compound, space group, theory, remark, electron effective mass [mₑ]
KClF6, R-3m, hybrid DFT (HSE06), doubtful, 1.75